| compound | symmetry | system | theory | remark | result |
|---|---|---|---|---|---|
| Rb2Ag2HfTe4 | C2/m, no. 12 | biaxial ε_∥ = +1%, (001) plane | SOGGA | - | E_strained − E_unstrained 1.135 meV per atom; average in-plane stress (σ_xx + σ_yy)/2 (tensile > 0) 0.619 GPa |
| Au7Ni2 | P-31m, no. 162 | -1.5% axial strain in the [1-100] direction | EAM (force field) | - | E_strained − E_unstrained 1.196 meV per atom; uniaxial stress (tension positive) -1.661 GPa |
| Fe2PdPtTe8 | C2/m, no. 12 | biaxial ε_∥ = -1%, (001) plane | DFT (r2SCAN) | doubtful | E_strained − E_unstrained 0.924 meV per atom; average in-plane stress (σ_xx + σ_yy)/2 (tensile > 0) -0.609 GPa |
| Mg4S2SeTe | P3m1 | -1% biaxial strain in the (0001) plane | DFT-PBEsol | - | E_strained − E_unstrained 1.191 meV per atom; average in-plane stress (σ_xx + σ_yy)/2 (tensile > 0) -0.738 GPa |
| wurtzite indium arsenide | P63mc, no. 186 | shear strain of +6.75% between the [0001] and [1-100] directions | GFN1-xTB (tight binding) | - | E_strained − E_unstrained 4.350 meV per atom; τ 0.736 GPa |
| Cu3Au-type PdCu3 | - | uniaxial [110] strain of +1.5%, laterally clamped | EAM (force field) | - | E_strained − E_unstrained 1.525 meV per atom; uniaxial stress (tension positive) 2.496 GPa |
| Fe9Al8In4 | P1, no. 1 | biaxial ε_∥ = +2.25%, (100) plane | DFT (r2SCAN) | doubtful | E_strained − E_unstrained 9.011 meV per atom; average in-plane stress (σ_xx + σ_yy)/2 (tensile > 0) 3.961 GPa |
| Fe2Co2Ni | R3m, no. 160 | biaxial ε_∥ = -1.2%, (0001) plane | EAM (force field) | - | E_strained − E_unstrained 3.382 meV per atom; average in-plane stress (σ_xx + σ_yy)/2 (tensile > 0) -4.231 GPa |